DFT results

With DFT-r2SCAN, we obtain for V₂Pd₅Pt₄ in P2/m a sizes of spin moments (with spin-orbit coupling, V) of 0.86 μB. With r2SCAN+rVV10, we obtain for Ba₃AuN in P2₁/m a nearest neighbours (Ba–N) of 2.44 Å and a nearest neighbours (Ba–Au) of 3.33 Å. Calculations on Rb₂Zn₂TeO₆ in C2/m with DFT-r2SCAN yield an energy of formation of -1.54 eV/atom. Calculations on Cs₂Mg₃H₈ in C2/m with DFT-r2SCAN yield a mean Bader charge (Cs) of 0.80 e, a mean Bader charge (Mg) of 1.67 e and a mean Bader charge (H) of -0.82 e. With DFT-r2SCAN, we obtain for Sc₄Rh₅Zn in P4/mmm a width of hyperbolic range of 0.00 eV and a mean interband ε2 from 800 to 2500 nm of 43. With DFT-r2SCAN, we obtain for KNa₂MgH₅ in Immm a mean Bader basin volume (K) of 21.2 Å³, a mean Bader basin volume (Na) of 10.0 Å³, a mean Bader basin volume (Mg) of 5.8 Å³ and a mean Bader basin volume (H) of 15.6 Å³. With DFT-r2SCAN, we obtain for Nb₂V₃Pt in P6₃/mmc a reflectance (450 nm) of 59 %, a reflectance (550 nm) of 61 %, a reflectance (633 nm) of 60 % and a reflectance (650 nm) of 61 %. Calculations on BaMg₄Pd in Pmma with DFT-r2SCAN yield a permittivity at 633 nm (ε1) of -9.0 and a permittivity at 633 nm (ε2) of 12.